Within rev-vdW-DF2, the band of the bend of OH bonded to Si (mixed with the Si-O stretch of OH bonded to Si; one mode per cell) at the reacting site after the step O-MoCl4* + N2H4 → O-MoCl3(NHNH2)* + HCl (earlier: MoCl5 binds at O-H and loses Cl as HCl) on α-cristobalite SiO2(101) with 4.9 single silanols per nm² (1.6 nm² cell) (remark: not checked against measurements; the product may have lower forms) is found to have an infrared intensity (per cell, field normal to the surface) of 14 km/mol.
A Hf atom (bonded to 6 O at 2.05 to 2.27 Å and 1 F at 2.12 Å; bonded to the added F; 1.5 Å into the amorphous HfO2 from the interface) at an O vacancy with added F (charge +1; 0.1 Å into the amorphous Al2O3 from the interface) in a stack of amorphous HfO2 on amorphous Al2O3 was studied in r2SCAN ΔSCF on HSE06 geometries (remark: atoms' shifts narrowly missed their lab check; one small model of the interface; includes a wider rearrangement of the stack; atoms move off their sites; the frozen core made Hf's shifts 21% too large in test molecules), where its core-level Hf 4f binding-energy shift (relative to the mean line inside the amorphous HfO2 without the defect) equals 0.53 eV.
Within DFT-LDA, rutile TiO2 with 2 Sc for Ti and 1 O vacancy in 24 formula units (lowest arrangement found, stress-free, space group P1, the ideal rutile cell's axes a ≤ b) (remark: not checked against measurements) is found to have a lattice constant a of 4.564 Å, a lattice constant b of 4.565 Å, a lattice constant c of 2.952 Å, a volume per formula unit of 30.74 Å³ and a largest deviation of a cell angle from 90° of 1.0 degrees.
Within r2SCAN+rVV10 on rev-vdW-DF2 geometries, an ordered monolayer of the carboxylic acid C8H8O2 (R-COOH → RCOO* + H*, R = benzyl, H* on a surface anion) on unmodified GaN (10-10) surface (coverage 3.04 molecules nm⁻², 1 per surface cell) (remark: this kind of calculation missed its lab check; such changes were mostly too negative) is found to have a change in work function on coating (the step in the vacuum level, with no band bending) of -1.16 eV.
Within HSE06 ΔSCF on r2SCAN geometries, a Ga atom (neighbours O at 1.84, 1.85 and 1.91 Å; H at 1.57 Å; nearest metal Zn at 2.96 Å; 1.57 Å from the defect) at interstitial H (charge -1; as H on metal; nearest metals Ga at 1.6 Å, Ga at 2.7 Å, Zn at 2.8 Å, Zn at 3.0 Å and Ga at 3.0 Å) in amorphous Ga-Zn oxide (Ga:Zn = 2:1) (remark: not checked against measurements; a learned potential made the glass; usually not the lowest form at this charge; includes a lasting rearrangement of the glass; without the cell's charged background, about 0.2 eV higher per unit of positive charge) is found to have a core-level Ga 2p binding-energy shift (relative to its element's mean in the defect-free film) of -0.48 eV.
Within HSE06 on r2SCAN geometries, an O atom (bonded to 3 In and 1 Zn; 3.08 Å from the defect) at an O vacancy (charge +2; the missing O was bonded to 2 In, 1 Ga and 1 Zn; nearest metals In at 2.4 Å, In at 2.5 Å, Ga at 2.6 Å, Zn at 2.9 Å and Zn at 3.0 Å) in amorphous indium gallium zinc oxide with an atomic ratio of In:Ga:Zn = 3:2:1 (remark: such values missed their lab check; a learned potential made the glass; the sign means little, as η is near 1) is found to have a quadrupole coupling C_Q of ¹⁷O of -3.96 MHz.
a single H trapped at an O vacancy in amorphous In–Si–O with an In:Si cation ratio of 5:1 (site-averaged value) was studied in r2SCAN meta-GGA (remark: a learned potential made the glass; not checked against measurements; the RPA puts such levels lower in energy; some of its traps are shallow in r2SCAN, and may ionise in a larger cell; leaves out sites that trap nothing; at some sites another trap is over 1 eV lower), where its transition level below conduction band (+1/-1) equals -1.14 eV and its transition level below conduction band (+1/-1, after any downhill hop at each charge) equals -1.29 eV.
Within harmonic transition-state theory on r2SCAN+rVV10//rev-vdW-DF2, the reaction AlH(dmap)* → Al(dmap)* + H* on Al/Cu-terminated θ-CuAl2(101) (dmap: 1-dimethylamino-2-propoxide) (remark: the same calculation in rev-vdW-DF2 missed its lab check on barriers) is found to have a log10 of the forward rate constant in s⁻¹ (200 °C) of 9.5, a log10 of the forward rate constant in s⁻¹ (300 °C) of 10.1, a log10 of the forward rate constant in s⁻¹ (400 °C) of 10.5 and a log10 of the backward rate constant in s⁻¹ (300 °C, per site at unit coverages) of 8.1.
an extra W atom in amorphous GeS2 (mean over cells' lowest sites) was studied in DD-PBE0 on r2SCAN geometries (remark: not checked against measurements; a learned potential made the glass; the guest binds to a flaw of the glass in some cells; charge or spin leaves the guest in some cells; an electronic state is unsure), where its transition level above valence band (+1/0) equals 0.77 eV.
Within LAK with a full core hole on r2SCAN geometries, an O atom (of a hydroxyl; neighbours Zn at 1.92 Å (which has 4 O), Zn at 1.95 Å (4 O); H at 0.991 Å; 0.99 Å from the defect) at interstitial H (charge +1; as a hydroxyl; nearest metals Zn at 2.5 Å, Zn at 2.5 Å, Zn at 2.6 Å, Zn at 2.8 Å and Zn at 2.9 Å) in non-crystalline Ga-Zn oxide of metal composition Ga:Zn = 1:5 (broadened by 1 eV, energy scale aligned to the experimental peak of ZnO) (remark: such values missed their lab check; a learned potential made the glass; includes a lasting rearrangement of the glass) is found to have an onset of the O K-edge absorption (where the cross-section reaches 0.25 Mb) of 533.40 eV, a centroid of the O K-edge absorption (over 528 to 548 eV) of 539.49 eV, a peak energy of the O K-edge absorption (1st of 2 peaks) of 535.1 eV and a peak energy of the O K-edge absorption (2nd of 2 peaks) of 538.7 eV.
Within HSE06 ΔSCF on r2SCAN+rVV10 geometries, an N atom (bonded to N) of intact adsorbed N2O on pristine (-111) facet of m-ZrO<sub>2</sub> (at a coverage of 0.75/nm²) (remark: its lab check passed, but had no case like this; less sure, as electrons probably drifted into a level that the hole pulls down) is found to have a core-level N 1s binding energy (from the vacuum level of the adsorbate-free surface, calibrated to one measured line) of 407.78 eV.
Within r2SCAN+rVV10, the band of the bend of OH bonded to two Hf (the 4th highest in wavenumber of 4 such; one mode per cell) at the reacting site after the step O-H* + SiH3(NSi2H6) → O-SiH3* + disilazane on hydroxylated monoclinic HfO<sub>2</sub>(-111) slab carrying 2.3 bridging and 2.3 terminal OH groups per square nanometer (simulation cell of 1.3 nm²) (remark: such values missed their lab check in r2SCAN+rVV10; the product may have lower forms) is found to have a harmonic wavenumber of 663 cm-1 and a harmonic wavenumber with D in place of H of 486 cm-1.
Within HSE06-D3(BJ) on r2SCAN+rVV10 geometries, the GaSe-type Ga<sub>2</sub>SeTe bilayer (upper layer Te-Ga-Ga-Se, lower layer Se-Ga-Ga-Te, from the bottom) sliding from AbbA BccB to AbbA CaaC stacking (stacking notation starts at the bottom, capitals mark anions) (remark: not checked against measurements) is found to have a change in the electrostatic potential step (vacuum above minus below) of 57.0 mV and a switchable 2D polarization (half the magnitude of the change in the vertical dipole per area) of 0.252 pC/m.
Within optB86b-vdW on r2SCAN geometries, interstitial Os in TiC (space group Fm-3m) (remark: not checked against measurements) is found to have a solution energy (against bulk Os) of 8.76 eV.
The Fe<sub>Ga</sub>–S<sub>O</sub> center in β-Ga<sub>2</sub>O<sub>3</sub> (charge 0, spin 5/2, on the O site with 3 Ga at a mean 1.91 Å and the Ga site with 6 O at a mean 2.00 Å, about C1 symmetry, nucleus: O with 2 Ga at 1.84 Å and 1 Fe at 1.94 Å, 1.94 Å from the atom with the most spin) was studied in HSE06 hybrid DFT, where its isotropic ¹⁷O hyperfine coupling a equals -16.2 MHz, its axial ¹⁷O hyperfine coupling b (A∥ = a + 2b) equals -1.70 MHz, its quadrupole coupling eQVzz/h of ¹⁷O equals 5.73 MHz, its field-gradient asymmetry η equals 0.23, its net spin on the atom (in its Voronoi cell) equals 0.121 electrons and its net s spin on the atom (in its PAW sphere) equals 0.009 electrons.
the decomposition of surface-bound CH<sub>3</sub>N(CH)CH<sub>2</sub>CH<sub>2</sub>N(CH<sub>3</sub>)CH<sub>3</sub> to surface-bound CH<sub>3</sub>N(CH<sub>3</sub>)CH<sub>2</sub>CH<sub>2</sub>NCH<sub>3</sub> and CH on aluminum-terminated Ni<sub>2</sub>Al<sub>3</sub>(10-11) was studied in optB88-vdW//rev-vdW-DF2 (remark: the same calculation in rev-vdW-DF2 missed its lab check), where its activation barrier from the adsorbed reactant equals 0.78 eV.